| formula | case | functional | remark | energy per unit area for upward polarization relative to downward [J m-2] |
|---|---|---|---|---|
| metal-ferroelectric-metal stack of (111)-oriented Pca2_1 Hf₀.₅Zr₀.₅O₂ and Pt(111) electrodes at zero bias | 6 cation planes thick, ordered alloy, fcc Pt strained to fit the film, abrupt single-domain model, polarization counted from cubic fluorite, with 1/2 O removed and 1/2 N added for each outermost cation at its top interface | PBEsol on r2SCAN+rVV10 geometries | not checked against measurements; an electrode reconstructed; an energy is sensitive to the k-mesh | 0.22 |